crystal  space group  system  theory  result
tetragonal ZnAgAsO₄  #82  -  DFT-HSE06  volume 15.2 Å³/atom
monoclinic In₂SSe₂  #12  -  r2SCAN+rVV10  volume 27.1 Å³/atom
Mg2Pb5Se7  P-1  neutral Se vacancy (site 4 of 4), 28-atom cell, from the pure elements  r2SCAN+rVV10  formation energy E_f 2.90 eV
tetragonal RuY₂F₂(100)  #139  3.5 Å film  DFT-r2SCAN  density of electronic states g(E) within roughly 0.2 eV on either side of the Fermi level 0.196 states/eV per atom